Simulation summary

With DFT-PBEsol, we obtain for HgBe3S3Se (space group No. 160) (-2% uniaxial strain along [11-20]) an atomic volume of 17.1 Å³/atom.

Calculations on CaPtN (space group P42/mmc) with PET-MAD-S 1.6 (machine-learned potential) yield an atomic volume of 16.9 Å³/atom.